Calculated properties

crystal & symmetry & method & average volume per atom [Å3/atom] \\
\hline
Sc3Te2Se & #164 & optB88-vdW & 24.1 \\